DFT results

DFT (r2SCAN) gives Ba7ZrN6 [Pbcn] a magnetic moment per atom of 0.00 μ_B/atom.
DFT (r2SCAN) gives the LiGeTe2(10-1) surface [P-1, #2] a surface energy σ of 0.24 J/m^2.
DFT (r2SCAN) predicts that GaIn2Ba8 [C2/m, #12] has a magnetic moment per atom of 0.10 μ_B/atom.
DFT (r2SCAN) predicts that ZrNi4P2 [P42/mnm] has a formation energy of -0.85 eV/atom.
hybrid DFT (HSE06) predicts that Zn4CaSe5 [P3m1, #156] has a cell volume per atom of 24.2 Å3/atom.
DFT (r2SCAN) gives CoTcGe4 [I4/mcm, #140] a cell volume per atom of 14.8 Å3/atom.
r2SCAN+U gives MgNi4O9 [P2/c, #13] a shear modulus of 27 GPa and a Young's modulus of 72 GPa.
Meep, on r2SCAN+rVV10 with the gap of HSE06 predicts that Mg2GeO4 [Pnma] has a flat-lens zone efficiency at λ = 532 nm of 13.8 %.
r2SCAN+rVV10 gives the ordered Hf0.5Zr0.5Se0.5S2.5(001) surface [Pm, #6] a surface energy σ of 0.16 J/m^2.
DFT (r2SCAN) gives the Zn2Ca2Si3(100) surface [Cmcm, #63] a work function φ of 3.98 eV.
DFT (r2SCAN) gives Hf3Ba4O10 [I4/mmm, #139] a static dielectric constant ε0 of 31.5.
r2SCAN+rVV10 predicts that Ho3Ga4 [Immm] has a density ρ of 8.42 g/cm3, a signed distance to the hull of all other phases (positive above) of 4 meV per atom and a N(EF) of 0.45 per eV per atom.
Meep, on r2SCAN+U with the gap of HSE06 gives Ti2Fe4O9 [Cc, #9] an extinction ratio of the wire-grid polariser at a wavelength of 248 nm of 25.5 dB and an optical transmission through the wire-grid polarizer (WGP) at 248 nm of 49 %.
r2SCANh predicts that Al2InSb3 [Cc, #9] has a magnetic moment per atom of 0.00 μ_B/atom.
r2SCAN+rVV10, at 300 K with vibrations predicts that Sn4Al2O11 [P-1, #2] has a r2SCAN volume at 300 K including vibrational effects of 12.46 Å3/atom.
r2SCAN+rVV10 predicts that SnSi2Te6 [C2/c, #15] has a r2SCAN-BTE κl ∥ a at 300 K of 0.85 W m-1 K-1, a κL along b at 300 K (r2SCAN, phonon BTE) of 0.65 W m-1 K-1, a r2SCAN BTE lattice thermal conductivity along c at 300 K of 0.78 W m-1 K-1, a phonon MFP at 50% of cumulative κL at 300 K from the Boltzmann transport equation with r2SCAN of 22.5 nm, a directionally averaged lattice thermal conductivity κl at 300 K for a monoisotopic composition (Peierls–Boltzmann equation, r2SCAN) of 0.78 W m-1 K-1 and a r2SCAN BTE 4ph share of heat-carrying phonon scattering at T = 300 K of 13.9 %.
DFT (r2SCAN) gives the (11-22) surface of Zr2Fe3Ge [P63/mmc] a surface energy σ of 2.17 J/m^2.
r2SCAN+rVV10 gives TlSc2C [P63/mmc, #194] a density ρ of 6.90 g/cm3, a signed distance to the hull of all other phases (positive above) of -3 meV per atom, an E_coh per atom of 5.28 eV/atom and a N(EF) of 0.24 per eV per atom.
DFT (r2SCAN) gives β-sodium metagallate a density ρ of 3.95 g/cm3, a signed distance to the hull of all other phases (positive above) of -115 meV per atom and an E_coh per atom of 4.44 eV/atom. When it is measured, the density is 3.91 g/cm³ (β-NaFeO2 type).
r2SCAN+U, with HSE06's ε∞ predicts that V9Sc7O24 [P1, #1] has a top of the phonon spectrum at Γ with the LO–TO correction applied of 738 cm-1.
r2SCAN with independent particles and r2SCAN's gap, at long wavelengths gives Fe2La2S5 [Cmc21, #36] (gap: own, wavelength: 589, thickness: 500) a long-wavelength refractive index (IPA) of 3.583 and a long-wavelength birefringence in the independent-particle approximation of 1.191.
hybrid DFT (HSE06) predicts that MnZn3S4 [P3m1, #156] has a calculated smallest direct gap of 3.44 eV.
Ziman's formula (on r2SCAN's electron-phonon coupling, with PBEsol's spin-orbit correction) predicts that PtBa2Ge3 [P6/mmm, #191] (spin-orbit: if heavy) has a phonon-limited TCR at 300 K (r2SCAN, including any SOC correction) of 0.350 % per K.
DFT (r2SCAN) gives HfGe2O6 [C2/c] a formation energy of -2.43 eV/atom.
r2SCAN, for the best-conducting or the mean polarisation gives PdRh3La6 [P21/m, #11] (remark: above a zero of ε1 at 1.83 eV that is too damped to count) a lowest plasmon energy for the most conductive or the average polarisation of 10.63 eV.
at 0 K, r2SCAN gives BaNdGaO4 [I4mm] a maximum clamped Pockels coefficient r^S of 6.39 pm/V, a maximum clamped n³r/ε (ε along the applied field) of 2.07 pm/V and a clamped n³r along the optimal direction of 62.7 pm/V.
DFT (r2SCAN) gives double perovskite TiZnGd2O6 a density ρ of 7.46 g/cm3, a signed distance to the hull of all other phases (positive above) of 18 meV per atom and an E_coh per atom of 6.35 eV/atom.
r2SCAN with independent particles and HSE06's gap, where absorption reaches 1 per μm gives Cu2CdGeTeSe3 [Cm] an absorption onset (α = 1 μm⁻¹) of 0.83 eV.
strained cells' levels (r2SCAN, without spin-orbit coupling) predicts that RhSnS [P21/c] has an electron deformation potential of 1.7 eV.
DFT (r2SCAN) gives Sc4GeTe4 [C2/m, #12] a cell volume per atom of 27.0 Å3/atom.
DFT (r2SCAN) gives the (001) surface of Cu2CdGeTe3S [Cm] a surface energy σ of 0.32 J/m^2.
Boltzmann equation in r2SCAN predicts that Zn3Ta2O8 [C2/c] (temperature: 50, grain: 3) has a BTE-calculated mean phonon thermal conductivity κph at 50 K using the r²SCAN functional of 80.69 W m-1 K-1, a 50 K lattice thermal conductivity (LTC) in the lowest-κ direction from r2SCAN Boltzmann transport calculations of 72.21 W m-1 K-1, a max/min LTC anisotropy at 50 K (DFT-r2SCAN + BTE) of 1.27, a r2SCAN BTE mode-averaged phonon linewidth normalized by frequency at 50 K of 0.08 %, a relative coherence contribution to the lattice thermal conductivity at 50 K (BTE, r2SCAN) of 0.03 % and an orientationally averaged lattice thermal conductivity κ_lat for 3 nm grains at 50 K from the Boltzmann transport equation with r2SCAN of 0.441 W m-1 K-1.